First-principles data

non-crystalline In-Zn oxide of metal composition In:Zn = 5:1, In atom (neighbours O at 2.06, 2.12, 2.14, 2.16 and 2.17 Å; nearest metal In at 3.19 Å), defect-free, quenched sample 3 / HSE06 ΔSCF on r2SCAN geometries (remark: not checked against measurements; a learned potential made the glass) / core-level In 3d binding-energy shift (relative to its element's mean in the defect-free film): -0.10 eV
amorphous In-Ga oxide (In:Ga = 3:1), In atom (with a share of the trapped electrons; neighbours O at 2.08, 2.08 and 2.31 Å; nearest metal In at 2.66 Å; 3.72 Å from the defect) at interstitial H (charge -1; as a hydroxyl; nearest metals In at 2.5 Å, In at 2.5 Å, In at 2.8 Å, In at 3.0 Å and In at 3.3 Å) / r2SCAN ΔSCF (remark: not checked against measurements; a learned potential made the glass; it may ionize in a larger cell; metals trap two of the electrons, and in HSE06 such forms are almost never as stable as charge +1; includes a lasting rearrangement of the glass; without the cell's charged background, about 0.2 eV higher per unit of positive charge) / core-level In 3d binding-energy shift (relative to its element's mean in the defect-free film): -0.28 eV
amorphous multicomponent oxide with In, Ga and Zn cations in a mole ratio of 3:2:1, In atom (with a share of the trapped electrons; neighbours O at 2.11, 2.22 and 2.25 Å; nearest metal In at 2.92 Å; 2.64 Å from the defect) at interstitial H (charge -1; as a hydroxyl; nearest metals Ga at 2.3 Å, Ga at 2.5 Å, In at 2.6 Å, In at 3.1 Å and In at 3.2 Å) / HSE06 ΔSCF on r2SCAN geometries (remark: not checked against measurements; a learned potential made the glass; metals trap two of the electrons, and in HSE06 such forms are almost never as stable as charge +1; includes a lasting rearrangement of the glass; without the cell's charged background, about 0.2 eV higher per unit of positive charge) / core-level In 3d binding-energy shift (relative to its element's mean in the defect-free film): -0.27 eV
non-crystalline In-Ga oxide of metal composition In:Ga = 2:1, In atom (neighbours O at 2.09, 2.12, 2.13, 2.18 and 2.21 Å; nearest metal Ga at 3.02 Å), defect-free, quenched sample 7 / HSE06 ΔSCF on r2SCAN geometries (remark: not checked against measurements; a learned potential made the glass) / core-level In 3d binding-energy shift (relative to its element's mean in the defect-free film): 0.15 eV
amorphous In-Ga-Zn oxide (In:Ga:Zn = 2:1:2), In atom (with a share of the trapped electrons; neighbours O at 2.16, 2.22 and 2.25 Å; H at 2.29 Å; nearest metal Zn at 2.95 Å; 1.82 Å from the defect) at an O vacancy holding one H (charge -1; as H on metal; the missing O was bonded to 3 In and 1 Zn; nearest metals In at 1.8 Å, In at 2.2 Å, Zn at 2.2 Å, In at 2.3 Å and Zn at 3.7 Å) / HSE06 ΔSCF on r2SCAN geometries (remark: not checked against measurements; a learned potential made the glass; it may ionize in a larger cell; metals trap two of the electrons, and in HSE06 such forms are almost never as stable as charge +1; without the cell's charged background, about 0.2 eV higher per unit of positive charge) / core-level In 3d binding-energy shift (relative to its element's mean in the defect-free film): -0.69 eV
a-HfO2 on a-In2O3, In atom (bonded to 5 O at 2.11 to 2.34 Å; 2.8 Å from the defect's centre; 3.4 Å into the amorphous In2O3 from the interface) at an O vacancy with 2 N in place of 2 O beside it (charge +5; spin moment 1 μB; 0.7 Å into the amorphous In2O3 from the interface) in a stack / r2SCAN ΔSCF on HSE06 geometries (remark: atoms' shifts narrowly missed their lab check; one small model of the interface; the mean of any spin-split line; includes a wider rearrangement of the stack; an unsure alignment; atoms move off their sites; the defect has rebonded away from its first site) / core-level In 3d binding-energy shift (relative to the mean line inside the amorphous In2O3 without the defect): 0.73 eV
non-crystalline In-Zn oxide of metal composition In:Zn = 1:2, In atom (with a share of the trapped electrons; neighbours O at 2.22, 2.23 and 2.26 Å; nearest metal Zn at 2.87 Å; 4.03 Å from the defect) at an O vacancy holding one H (charge -1; as H on metal; the missing O was bonded to 4 Zn; nearest metals Zn at 1.7 Å, Zn at 1.8 Å, Zn at 2.3 Å, Zn at 3.2 Å and Zn at 3.4 Å) / LAK ΔSCF on r2SCAN geometries (remark: not checked against measurements; a learned potential made the glass; it may ionize in a larger cell; metals trap two of the electrons, and in HSE06 such forms are almost never as stable as charge +1; includes a lasting rearrangement of the glass; without the cell's charged background, about 0.2 eV higher per unit of positive charge) / core-level In 3d binding-energy shift (relative to its element's mean in the defect-free film): -0.27 eV
amorphous InGaZnO4 of low density (5.24 g/cm³), In atom (with a share of the trapped electrons; neighbours O at 2.07, 2.18, 2.20, 2.37 and 2.37 Å; nearest metal In at 2.83 Å; 2.79 Å from the defect) at interstitial H (charge -1; as a hydroxyl; nearest metals Zn at 2.5 Å, Zn at 2.6 Å, In at 2.8 Å, Ga at 2.9 Å and Zn at 3.1 Å) / r2SCAN ΔSCF (remark: not checked against measurements; a learned potential made the glass; the structure isn't a minimum in HSE06; metals trap two of the electrons, and in HSE06 such forms are almost never as stable as charge +1; without the cell's charged background, about 0.2 eV higher per unit of positive charge) / core-level In 3d binding-energy shift (relative to its element's mean in the defect-free film): -0.40 eV
non-crystalline In-Zn oxide of metal composition In:Zn = 1:1, In atom (neighbours O at 2.04, 2.04, 2.10, 2.20 and 2.59 Å; nearest metal Zn at 3.00 Å; 2.74 Å from the defect) at an O vacancy (charge +2; the missing O was bonded to 4 In; nearest metals In at 2.6 Å, In at 2.7 Å, In at 2.7 Å, In at 2.8 Å and Zn at 3.4 Å) / HSE06 ΔSCF on r2SCAN geometries (remark: not checked against measurements; a learned potential made the glass; includes a lasting rearrangement of the glass; without the cell's charged background, about 0.2 eV higher per unit of positive charge) / core-level In 3d binding-energy shift (relative to its element's mean in the defect-free film): 0.55 eV
amorphous multicomponent oxide with In, Ga and Zn cations in a mole ratio of 2:3:1, In atom (with a share of the trapped electrons; neighbours O at 2.08, 2.22, 2.25 and 2.56 Å; nearest metal Ga at 2.68 Å; 5.34 Å from the defect) at interstitial H (charge -1; as a hydroxyl; nearest metals Ga at 2.6 Å, Ga at 2.6 Å, Ga at 2.8 Å, Ga at 3.4 Å and Zn at 3.4 Å) / LAK ΔSCF on r2SCAN geometries (remark: not checked against measurements; a learned potential made the glass; it may ionize in a larger cell; metals trap two of the electrons, and in HSE06 such forms are almost never as stable as charge +1; without the cell's charged background, about 0.2 eV higher per unit of positive charge) / core-level In 3d binding-energy shift (relative to its element's mean in the defect-free film): -0.79 eV
amorphous In-Ga-Zn oxide (In:Ga:Zn = 1:4:1), In atom (neighbours O at 2.10, 2.14, 2.14 and 2.18 Å; H at 1.90 Å; nearest metal Ga at 3.20 Å; 1.9 Å from the defect) at interstitial H (charge -1; as H on metal; nearest metals In at 1.9 Å, In at 2.1 Å, Ga at 2.8 Å, In at 3.0 Å and Ga at 3.0 Å) / HSE06 ΔSCF on r2SCAN geometries (remark: not checked against measurements; a learned potential made the glass; usually not the lowest form at this charge; without the cell's charged background, about 0.2 eV higher per unit of positive charge) / core-level In 3d binding-energy shift (relative to its element's mean in the defect-free film): 0.17 eV
amorphous multicomponent oxide with In, Ga and Zn cations in a mole ratio of 3:1:2, metal with a share of the trapped electrons at an O vacancy holding one H (charge -1; with two electrons trapped on metals) / HSE06 ΔSCF on r2SCAN geometries (remark: not checked against measurements; a learned potential made the glass; without the cell's charged background, about 0.2 eV higher per unit of positive charge; most sites may ionize in a larger cell; some sites aren't minima in HSE06; some sites include a lasting rearrangement of the glass; most sites are probably less stable than at charge +1) / core-level In 3d binding-energy shift (relative to its element's mean in the defect-free film, mean over 28 sites where that is In): -0.52 eV / core-level In 3d binding-energy shift (relative to its element's mean in the defect-free film, lowest of 28 sites where that is In): -1.41 eV / core-level In 3d binding-energy shift (relative to its element's mean in the defect-free film, highest of 28 sites where that is In): 0.11 eV / core-level In 3d binding-energy shift (relative to its element's mean in the defect-free film, mean over the 10 sites where it's bonded to 3 O): -0.58 eV / core-level In 3d binding-energy shift (relative to its element's mean in the defect-free film, mean over the 6 sites where it's bonded to 4 O): -0.45 eV / core-level In 3d binding-energy shift (relative to its element's mean in the defect-free film, mean over the 4 sites where it's bonded to 4 O and 1 H): -0.72 eV
a-Al2O3 on a-InGaZnO4, In atom (bonded to 4 O at 2.07 to 2.31 Å and 1 S at 2.46 Å; bonded to the added S; 1.2 Å into the amorphous InGaZnO4 from the interface) at an O vacancy with added S (charge 0; 0.3 Å into the amorphous Al2O3 from the interface) in a stack / PBEsol ΔSCF on HSE06 geometries (remark: atoms' shifts narrowly missed their lab check; one small model of the interface; includes a wider rearrangement of the stack) / core-level In 3d binding-energy shift (relative to the mean line inside the amorphous InGaZnO4 without the defect): 0.49 eV / initial-state part of the In 3d shift (relative to the mean line inside the amorphous InGaZnO4 without the defect): 0.57 eV / final-state (screening) part of the In 3d shift (relative to the mean line inside the amorphous InGaZnO4 without the defect): -0.08 eV
amorphous multicomponent oxide with In, Ga and Zn cations in a mole ratio of 5:1:3, In atom (neighbours O at 2.18, 2.19, 2.19, 2.21 and 2.23 Å; H at 1.96 Å; nearest metal In at 3.05 Å; 1.96 Å from the defect) at interstitial H (charge -1; as H on metal; nearest metals In at 2.0 Å, In at 2.0 Å, Zn at 2.6 Å, Zn at 3.0 Å and Ga at 3.2 Å) / LAK ΔSCF on r2SCAN geometries (remark: not checked against measurements; a learned potential made the glass; usually not the lowest form at this charge; without the cell's charged background, about 0.2 eV higher per unit of positive charge) / core-level In 3d binding-energy shift (relative to its element's mean in the defect-free film): 0.07 eV
amorphous multicomponent oxide with In, Ga and Zn cations in a mole ratio of 4:1:1, In atom (neighbours O at 2.07, 2.15, 2.18 and 2.19 Å; H at 1.82 Å; nearest metal Zn at 2.88 Å; 1.82 Å from the defect) at an O vacancy holding one H (charge -1; as H on metal; the missing O was bonded to 3 In; nearest metals In at 1.4 Å, In at 2.2 Å, In at 2.6 Å, In at 3.6 Å and Ga at 3.8 Å) / LAK ΔSCF on r2SCAN geometries (remark: not checked against measurements; a learned potential made the glass; metals trap two of the electrons, and in HSE06 such forms are almost never as stable as charge +1; includes a lasting rearrangement of the glass; without the cell's charged background, about 0.2 eV higher per unit of positive charge) / core-level In 3d binding-energy shift (relative to its element's mean in the defect-free film): -0.20 eV
non-crystalline In-Zn oxide of metal composition In:Zn = 1:5, metal with a share of the trapped electrons at an O vacancy (charge 0) / HSE06 ΔSCF on r2SCAN geometries (remark: not checked against measurements; a learned potential made the glass; some sites may ionize in a larger cell; some sites include a lasting rearrangement of the glass) / core-level In 3d binding-energy shift (relative to its element's mean in the defect-free film, mean over 11 sites where that is In): -0.33 eV / core-level In 3d binding-energy shift (relative to its element's mean in the defect-free film, lowest of 11 sites where that is In): -1.18 eV / core-level In 3d binding-energy shift (relative to its element's mean in the defect-free film, highest of 11 sites where that is In): 0.11 eV / scatter (1σ) of the core-level In 3d binding-energy shift (over 11 sites where that is In): 0.36 eV / core-level In 3d binding-energy shift (relative to its element's mean in the defect-free film, mean over the 5 sites where it's bonded to 3 O): -0.16 eV / core-level In 3d binding-energy shift (relative to its element's mean in the defect-free film, mean over the 5 sites where it's bonded to 4 O): -0.48 eV
zinc-blende ZnSe (#216), Se monovacancy next to In at the Zn position, charge -1, atom: In with 3 Zn at 2.73 to 3.24 Å and 3 Se at 2.79 to 3.05 Å, part of the defect / HSE06 ΔSCF on r2SCAN geometries (remark: such values missed their lab check, which had only other elements) / core-level In 3d binding-energy shift (relative to In on Zn's site at charge +1): -1.46 eV
non-crystalline In-Ga oxide of metal composition In:Ga = 1:2, metal with a share of the trapped electrons at an O vacancy (charge 0) / LAK ΔSCF on r2SCAN geometries (remark: not checked against measurements; a learned potential made the glass; some sites may ionize in a larger cell; some sites include a lasting rearrangement of the glass) / core-level In 3d binding-energy shift (relative to its element's mean in the defect-free film, mean over the 5 sites where it's bonded to 5 O): -0.33 eV
non-crystalline In-Zn oxide of metal composition In:Zn = 1:3, In atom (with a share of the trapped electrons; neighbours O at 2.11, 2.31, 2.34 and 2.34 Å; nearest metal Zn at 2.61 Å; 2.2 Å from the defect) at an O vacancy holding one H (charge -1; as H on metal; the missing O was bonded to 1 In and 3 Zn; nearest metals Zn at 1.9 Å, Zn at 2.1 Å, Zn at 2.1 Å, In at 2.2 Å and Zn at 3.1 Å) / r2SCAN ΔSCF (remark: not checked against measurements; a learned potential made the glass; it may ionize in a larger cell; metals trap two of the electrons, and in HSE06 such forms are almost never as stable as charge +1; without the cell's charged background, about 0.2 eV higher per unit of positive charge) / core-level In 3d binding-energy shift (relative to its element's mean in the defect-free film): -0.29 eV
amorphous multicomponent oxide with In, Ga and Zn cations in a mole ratio of 2:1:3, In atom (neighbours O at 2.12, 2.17, 2.18 and 2.29 Å; H at 1.82 Å; nearest metal Zn at 2.99 Å; 1.82 Å from the defect) at an O vacancy holding two H (charge 0; as two H on metals; the missing O was bonded to 3 In and 1 Zn; nearest metals In at 2.0 Å, Zn at 2.3 Å, In at 2.5 Å, In at 2.5 Å and Zn at 2.6 Å) / LAK ΔSCF on r2SCAN geometries (remark: not checked against measurements; a learned potential made the glass) / core-level In 3d binding-energy shift (relative to its element's mean in the defect-free film): 0.01 eV
amorphous multicomponent oxide with In, Ga and Zn cations in a mole ratio of 5:1:6, In atom (neighbours O at 2.09, 2.11, 2.25 and 2.26 Å; H at 1.82 Å; nearest metal Zn at 2.86 Å; 1.82 Å from the defect) at an O vacancy with one H 2.4 Å away (charge -1; as H on metal; the missing O was bonded to 1 In and 2 Zn; the metals nearest to the vacant site are Zn at 1.5 Å, Zn at 1.6 Å, In at 2.4 Å, Zn at 2.8 Å and Zn at 2.9 Å) / LAK ΔSCF on r2SCAN geometries (remark: not checked against measurements; a learned potential made the glass; it may ionize in a larger cell; metals trap two of the electrons, and in HSE06 such forms are almost never as stable as charge +1; without the cell's charged background, about 0.2 eV higher per unit of positive charge) / core-level In 3d binding-energy shift (relative to its element's mean in the defect-free film): 0.06 eV
amorphous In-Ga-Zn oxide (In:Ga:Zn = 2:1:1), In atom (neighbours O at 2.10, 2.14, 2.15, 2.16 and 2.17 Å; nearest metal Zn at 3.14 Å; 3.8 Å from the defect) at interstitial H (charge +1; as a hydroxyl; nearest metals Zn at 2.5 Å, In at 2.6 Å, Zn at 2.7 Å, Ga at 2.9 Å and Zn at 2.9 Å) / r2SCAN ΔSCF (remark: not checked against measurements; a learned potential made the glass; includes a lasting rearrangement of the glass; without the cell's charged background, about 0.2 eV higher per unit of positive charge) / core-level In 3d binding-energy shift (relative to its element's mean in the defect-free film): 0.09 eV
amorphous multicomponent oxide with In, Ga and Zn cations in a mole ratio of 1:2:1, In atom (with a share of the trapped electrons; neighbours O at 2.14, 2.25, 2.35, 2.54 and 2.54 Å; nearest metal Ga at 2.70 Å; 3.58 Å from the defect) at interstitial H (charge -1; as a hydroxyl; nearest metals Zn at 2.5 Å, Zn at 2.5 Å, Ga at 2.6 Å, Ga at 2.6 Å and Ga at 2.9 Å) / r2SCAN ΔSCF (remark: not checked against measurements; a learned potential made the glass; metals trap two of the electrons, and in HSE06 such forms are almost never as stable as charge +1; includes a lasting rearrangement of the glass; without the cell's charged background, about 0.2 eV higher per unit of positive charge) / core-level In 3d binding-energy shift (relative to its element's mean in the defect-free film): -0.13 eV
amorphous In-Ga-Zn oxide (In:Ga:Zn = 1:3:6), In atom (neighbours O at 2.10, 2.11, 2.15 and 2.19 Å; H at 1.90 Å; nearest metal Zn at 3.22 Å; 1.9 Å from the defect) at an O vacancy holding two H (charge +2; as one H on metal and a hydroxyl; the missing O was bonded to 3 In and 1 Zn; nearest metals In at 2.2 Å, In at 2.4 Å, Zn at 2.5 Å, In at 3.1 Å and In at 3.2 Å) / LAK ΔSCF on r2SCAN geometries (remark: not checked against measurements; a learned potential made the glass; without the cell's charged background, about 0.2 eV higher per unit of positive charge) / core-level In 3d binding-energy shift (relative to its element's mean in the defect-free film): 0.34 eV